Calculations on the (131) surface of monoclinic Nb6C5 in C2/m with r²SCAN (remark: on (131), next to Nb) yield a final-state energy for H2O dissociation onto adjacent sites (r2SCAN) of -1.51 eV.

Calculations on the (112) surface of ScCoGa5 in P4/mmm with r²SCAN (remark: on (112), next to Ga and Sc) yield a final-state energy for H2O dissociation onto adjacent sites (r2SCAN) of -0.86 eV.

Calculations on the (110) face of tetragonal Fe4Hf4Ge7 in I4/mmm with r²SCAN (remark: on the HfGe2 side of (110), next to Hf) yield a final-state energy for H2O dissociation onto adjacent sites (r2SCAN) of -2.49 eV.

Calculations on the (100) face of orthorhombic Ru5Mg2B4 in Pbam with r²SCAN (remark: on (100), O next to Mg, H to Ru) yield a final-state energy for H2O dissociation onto adjacent sites (r2SCAN) of -1.86 eV.

Calculations on the (100) surface of Fe7Ni in Im-3m with r²SCAN (remark: on the Fe3Ni side of (100), O next to Fe, H to Fe and Ni) yield a final-state energy for H2O dissociation onto adjacent sites (r2SCAN) of -1.52 eV.

With r²SCAN, we obtain for the (110) surface of B2 MnZn in Pm-3m (remark: on (110), next to Mn and Zn) a final-state energy for H2O dissociation onto adjacent sites (r2SCAN) of -1.27 eV.

With r²SCAN, we obtain for the (201) surface of Rh5Sn3 in Pbam (remark: on (201), O next to Rh and Sn, H to Rh) a final-state energy for H2O dissociation onto adjacent sites (r2SCAN) of -0.22 eV.

With r²SCAN, we obtain for the (100) face of cubic Hg3Zr in Pm-3m (remark: on (100), next to Zr) a final-state energy for H2O dissociation onto adjacent sites (r2SCAN) of -1.77 eV.